Within r²SCAN+rVV10, NaAg2PSe4 (I-42m) is found to have an electron mass (in the ab plane) of 0.19 m_e and an electron mass (along c) of 0.21 m_e.

C6H2CdN2O4 (P21/c) was studied in r²SCAN+rVV10, where its mean electron effective mass equals 4.60 electron masses.

BaSr2Te3 (Immm) was studied in r²SCAN+rVV10, where its electron mass (along a) equals 0.36 m_e, its electron mass (along c) equals 0.37 m_e and its electron mass (along b) equals 0.38 m_e.

Within r²SCAN+rVV10, Ca6TeS4 (Cmcm) is found to have a field gradient Vzz (Te) of -13.2 ×10²¹ V/m² and a field gradient's asymmetry (Te) of 0.65.

C6H8N10 (P2_1/c) was studied in r²SCAN+rVV10, where its nearest neighbours (H–N) equals 1.01 Å and its nearest neighbours (C–N) equals 1.32 Å.

W2Ru5SiB2 (P4/mbm) was studied in r²SCAN, where its plasma frequency equals 3.37 eV, its rms Fermi velocity equals 3.83 ×10⁵ m/s, its resistivity times mean free path equals 18.1 ×10⁻¹⁶ Ω m², its lowest plasma frequency equals 2.13 eV, its highest plasma frequency equals 5.00 eV and its resistivity times mean free path along best axis equals 8.74 ×10⁻¹⁶ Ω m².

Gd2W2O7 (I4_1/a) was studied in r²SCAN+U, where its calculated band gap equals 1.13 eV.

CsLiPuCl6 (P-31c) was studied in r²SCAN+rVV10, where its hole mass (in the ab plane) equals 5.8 m_e.

Within r²SCAN, HfNiPtAl (F-43m) is found to have a states at Fermi level with spin-orbit coupling of 0.58 per eV per atom and a cohesive energy with spin-orbit coupling of 5.69 eV/atom.

Within r²SCAN+rVV10, Cs2BeHfS4 (Fddd) is found to have an electron mass (along a) of 0.71 m_e, an electron mass (along b) of 0.75 m_e and an electron mass (along c) of 1.7 m_e.

Rb3TlTh2Se6 (C2/m) was studied in r²SCAN+rVV10, where its field gradient Vzz (Tl) equals 11.7 ×10²¹ V/m², its field gradient's asymmetry (Tl) equals 0.35, its field gradient Vzz (Th) equals 14.4 ×10²¹ V/m², its field gradient's asymmetry (Th) equals 0.55, its quadrupole coupling size (Th) equals 1084 MHz and its highest NQR line (Th) equals 309 MHz.

HfCuAl2 (P4/mmm) was studied in r²SCAN, where its shear modulus equals 82.4 GPa, its Young's modulus equals 202 GPa, its Poisson ratio equals 0.23, its density equals 7.76 g/cm³, its hydrostatic bulk modulus equals 124 GPa and its universal anisotropy index equals 0.23.

Experimentally, Pd2MnAl (phase not stated) has an ordered moment of 4.4 μB (for Mn, disordered, neutron diffraction). L21 Pd2MnAl was studied in r²SCAN, where its site moments (Pd) equals 0.15 μB, its site moments (Mn) equals 4.07 μB and its site moments (Al) equals -0.04 μB.

Within r²SCAN, CaEu(OH)2Cl2 (P3m1) is found to have an electron mass (in the ab plane) of 0.42 m_e and an electron mass (along c) of 0.44 m_e.

Within r²SCAN+U+rVV10, MnAl2I6Br2 (C2/m) is found to have an electron mass (at 19° from the normal to the bc plane) of 1.8 m_e, an electron mass (at 19° from c) of 2.8 m_e and an electron mass (along b) of 3.3 m_e.

Within r²SCAN, dicopper tin trisulfide (Fdd2) is found to have a band centre from the Fermi level (filled shells, S 3p) of -4.54 eV.

Ni6ZnGe (P-6m2) was studied in r²SCAN, where its volume equals 11.0 Å³ per atom.

Within r²SCAN, Ca2Mg3Pt2In (Cm) is found to have a nearest neighbours (Mg–Pt) of 2.72 Å, a nearest neighbours (Pt–In) of 2.81 Å and a nearest neighbours (Ca–Pt) of 2.98 Å.

Within r²SCAN, LaIn8 (I4/mmm) is found to have a field gradient Vzz (La) of -0.07 ×10²¹ V/m², a field gradient's asymmetry (La) of 0.00, a quadrupole coupling size (La) of 0.346 MHz and a highest NQR line (La) of 0.074 MHz.

Within r²SCAN, RuPdPt6 (P4/mmm) is found to have a largest spin moment within a sphere of 1.76 μB.

Within r²SCAN, Ag4Au3 (C2/m) is found to have a resistivity times mean free path along worst axis of 13.3 ×10⁻¹⁶ Ω m².

ScNbP (Pnma) was studied in r²SCAN, where its elastic constant (C44) equals 113 GPa, its elastic constant (C55) equals 77.7 GPa and its elastic constant (C66) equals 113 GPa.

Within r²SCAN, ZrTaRu2 (Fm-3m) is found to have a permittivity at 633 nm (ε1) of 13 and a permittivity at 633 nm (ε2) of 18.

Within r²SCAN+U, Mn4B2S6O25 (P-3) is found to have an effective density of valence states at 300 K of 1.4e+21 per cm³, a distance to the next valence band of its spin of 0.00 eV and a distance to the valence top of the other spin of 0.07 eV.

HfZr6Zn5 (Immm) was studied in r²SCAN, where its absorption of a small sphere in water (400 to 700 nm) equals 16 μm²/μm³ and its absorption of a small sphere in water (700 to 1350 nm) equals 4.9 μm²/μm³.

Within r²SCAN, Sc5Nb (Cmmm) is found to have a nearest neighbours (Sc–Nb) of 3.10 Å and a nearest neighbours (Sc–Sc) of 3.11 Å.

Dy2GeAt2 (R-3m) was studied in r²SCAN+rVV10, where its volume equals 33.5 Å³ per atom.

Within r²SCAN, Sc3RhZn2 (Cmmm) is found to have a mean Bader charge (Sc) of 1.49 e, a mean Bader charge (Rh) of -2.00 e and a mean Bader charge (Zn) of -1.24 e.

Within r²SCAN+U, SrCoAsO6 (P312) is found to have a Curie Weiss temperature of -6.6 K.

CsSrVSe4 (P2_1/m) was studied in r²SCAN+rVV10 shifted to the HSE06 gap, where its refractive index at long wavelengths equals 2.46, its electronic permittivity equals 6.05, its refractive index at 589 nm equals 3.07, its birefringence at long wavelengths equals 0.135, its birefringence at 589 nm equals 0.544 and its onset of direct absorption at 1 per μm equals 2.09 eV.

Within r²SCAN, Ca2Ni4AlSn3 (P-4m2) is found to have a plasma frequency of 4.59 eV, a rms Fermi velocity of 4.97 ×10⁵ m/s, a resistivity times mean free path of 12.0 ×10⁻¹⁶ Ω m², a lowest plasma frequency of 3.79 eV, a highest plasma frequency of 4.94 eV and a resistivity times mean free path along best axis of 10.0 ×10⁻¹⁶ Ω m².

MgSiB (R3m) was studied in r²SCAN, where its resistivity times mean free path along worst axis equals 16.3 ×10⁻¹⁶ Ω m².